DFT results

ZrNi6Al (P4/mmm), at 16 GPa
functional: r2SCAN+SOC
near-Fermi-level density of states (DOS, window half-width ≈ 0.2 eV): 0.649 states/eV per atom

Bi₃Sb₂S (P-3m1)
functional: r2SCAN
near-Fermi-level density of states (DOS, window half-width ≈ 0.2 eV): 0.582 states/eV per atom

Rh3PtAl4 (Pmmm), at 6 GPa
functional: r2SCAN
near-Fermi-level density of states (DOS, window half-width ≈ 0.2 eV): 0.252 states/eV per atom

CoPt5 (P4/mmm)
functional: PBEsol
near-Fermi-level density of states (DOS, window half-width ≈ 0.2 eV): 1.381 states/eV per atom
spin polarization near the Fermi level: -7.92 %
G_VRH: 86.12 GPa
VRH Young's modulus: 233.9 GPa
elastic tensor component C11: 467.9 GPa
elastic tensor component C12: 157.0 GPa

Sn₃SSe₃Te₂ (P3m1)
functional: BEEF-vdW
near-Fermi-level density of states (DOS, window half-width ≈ 0.2 eV): 0.280 states/eV per atom

Ta₃MoGa₂C₂ (P3m1)
functional: SOGGA
near-Fermi-level density of states (DOS, window half-width ≈ 0.2 eV): 0.418 states/eV per atom

Ti₅W₃ (P4/mmm)
functional: LDA
near-Fermi-level density of states (DOS, window half-width ≈ 0.2 eV): 1.619 states/eV per atom

BeSn₄SSe₄ (R3m), using the BeZn₄SSe₄ cell parameters
functional: r2SCAN+SOC
near-Fermi-level density of states (DOS, window half-width ≈ 0.2 eV): 0.374 states/eV per atom

TaNbSi4 (Cm)
functional: HSE06
near-Fermi-level density of states (DOS, window half-width ≈ 0.2 eV): 0.483 states/eV per atom

TaAlPt₃ (Cmcm)
functional: LDA
near-Fermi-level density of states (DOS, window half-width ≈ 0.2 eV): 0.337 states/eV per atom

Ta₃Ir (Pm-3n)
functional: PBEsol
near-Fermi-level density of states (DOS, window half-width ≈ 0.2 eV): 0.418 states/eV per atom
G_VRH: 132.3 GPa
VRH Young's modulus: 340.0 GPa
elastic tensor component C11: 528.0 GPa
elastic tensor component C12: 131.4 GPa
elastic tensor component C44: 100.4 GPa

L12 VRh₃, -2.4% [001] uniaxial strain
functional: SCAN
near-Fermi-level density of states (DOS, window half-width ≈ 0.2 eV): 0.522 states/eV per atom
Fermi velocity averaged over the Fermi surface: 5.241 10⁵ m/s
energy relative to the unstrained structure: 8.059 meV atom⁻¹
σ_uniaxial (tensile > 0): -9.074 GPa

Ca₂AgGa (P4/mmm)
functional: PBEsol
near-Fermi-level density of states (DOS, window half-width ≈ 0.2 eV): 0.639 states/eV per atom
G_VRH: 22.59 GPa
VRH Young's modulus: 57.67 GPa
elastic tensor component C11: 84.25 GPa
elastic tensor component C12: 11.89 GPa
elastic tensor component C13: 32.59 GPa

Au2AgAl (C2/m), on the lattice of Au2AgZn
functional: PBEsol
near-Fermi-level density of states (DOS, window half-width ≈ 0.2 eV): 0.248 states/eV per atom
Fermi velocity averaged over the Fermi surface: 9.700 10⁵ m/s
Drude ħω_p (rms average over x, y and z): 6.769 eV
orientationally averaged ρλ figure of merit: 12.11 10⁻¹⁶ Ω m²

TiMoGe₄ (F222)
functional: TM
near-Fermi-level density of states (DOS, window half-width ≈ 0.2 eV): 0.508 states/eV per atom

ScHf₃Ti₂ (P-62m)
functional: PBEsol
near-Fermi-level density of states (DOS, window half-width ≈ 0.2 eV): 0.838 states/eV per atom
G_VRH: 54.34 GPa
VRH Young's modulus: 138.6 GPa
elastic tensor component C11: 175.5 GPa
elastic tensor component C12: 64.11 GPa
elastic tensor component C13: 64.79 GPa

tetragonal YSi₂
functional: PBEsol
near-Fermi-level density of states (DOS, window half-width ≈ 0.2 eV): 0.402 states/eV per atom

Ca3AlO (Pm-3m), +1% uniaxial strain along [110]
functional: HSE06
near-Fermi-level density of states (DOS, window half-width ≈ 0.2 eV): 0.505 states/eV per atom

YCu4Al2 (I4/mmm)
functional: LDA
near-Fermi-level density of states (DOS, window half-width ≈ 0.2 eV): 0.386 states/eV per atom

LaNi₂B₂ (C2/c)
functional: r2SCAN
near-Fermi-level density of states (DOS, window half-width ≈ 0.2 eV): 0.477 states/eV per atom

WSi₃C₄ (Amm2), biaxially strained by -4.5% in the (001) plane, cell otherwise fixed
functional: HSE12s
near-Fermi-level density of states (DOS, window half-width ≈ 0.2 eV): 0.133 states/eV per atom
energy relative to the unstrained structure: 82.10 meV atom⁻¹
mean in-plane stress (negative in compression): -29.22 GPa

ordered Si₀.₅Sn₀.₅ (R-3m)
functional: LDA
near-Fermi-level density of states (DOS, window half-width ≈ 0.2 eV): 0.249 states/eV per atom
Fermi velocity averaged over the Fermi surface: 4.544 10⁵ m/s

Ti₂PtPdIn₂ (P-6m2)
functional: PBEsol+SOC
near-Fermi-level density of states (DOS, window half-width ≈ 0.2 eV): 0.738 states/eV per atom

α-Sr2VO4 (I4/mmm), +2.4% biaxial strain in the (100) plane
functional: mBEEF
near-Fermi-level density of states (DOS, window half-width ≈ 0.2 eV): 0.282 states/eV per atom
spin polarization near the Fermi level: 99.88 %
largest single-site spin moment (m_max): 1.061 μB

NiPtAl₂ (P4/mmm), +1.6% [001] uniaxial strain
functional: r2SCAN
near-Fermi-level density of states (DOS, window half-width ≈ 0.2 eV): 0.424 states/eV per atom
Fermi velocity averaged over the Fermi surface: 6.471 10⁵ m/s
energy relative to the unstrained structure: 0.959 meV atom⁻¹
σ_uniaxial (tensile > 0): 1.339 GPa

ScZrTi₂As₂ (I4mm), using the ScZrTi₂Sb₂ cell parameters
functional: PBEsol
near-Fermi-level density of states (DOS, window half-width ≈ 0.2 eV): 0.843 states/eV per atom

AgInSn₂ (Pmm2)
functional: HSE06
remark: doubtful: it relaxed to a cell whose proportions differ from the given one's by over 8%
near-Fermi-level density of states (DOS, window half-width ≈ 0.2 eV): 0.360 states/eV per atom
Fermi velocity averaged over the Fermi surface: 9.500 10⁵ m/s

HgSn (Pm-3m)
functional: PBEsol
near-Fermi-level density of states (DOS, window half-width ≈ 0.2 eV): 0.432 states/eV per atom
Fermi velocity averaged over the Fermi surface: 13.05 10⁵ m/s
elastic tensor component C11: 56.50 GPa
elastic tensor component C12: 58.02 GPa
elastic tensor component C44: 3.19 GPa

V₂Fe (P-3m1), using the V₂Ru cell parameters
functional: PBEsol
near-Fermi-level density of states (DOS, window half-width ≈ 0.2 eV): 0.731 states/eV per atom

Mg3ZrRh4 (P4/mmm)
functional: PBEsol
near-Fermi-level density of states (DOS, window half-width ≈ 0.2 eV): 0.374 states/eV per atom
G_VRH: 71.49 GPa
VRH Young's modulus: 183.9 GPa
elastic tensor component C11: 245.4 GPa
elastic tensor component C12: 86.45 GPa
elastic tensor component C13: 101.8 GPa

VCrIr₃Mn₃ (P-6m2), [11-20] axis strained by +2%, remaining dimensions unchanged
functional: r2SCAN
remark: doubtful: the cells may be in different spin or electronic states, so their differences needn't come from the stated change
near-Fermi-level density of states (DOS, window half-width ≈ 0.2 eV): 0.895 states/eV per atom
energy relative to the unstrained structure: -230.9 meV atom⁻¹
σ_uniaxial (tensile > 0): -18.09 GPa

Re₅Ga (Cmmm), biaxially strained by +3% in the (100) plane, cell otherwise fixed
functional: MS-PBEl
near-Fermi-level density of states (DOS, window half-width ≈ 0.2 eV): 1.035 states/eV per atom